Formula & Symmetry & Theory & Orientationally averaged electronic relative permittivity ε$_r$,∞ & Directionally averaged long-wavelength refractive index \\
\hline
tetragonal Na2 Sb1 Se4 Tl1 & I$\bar{4}$2m & DFT (PBEsol) & 6.759 & 2.600 \\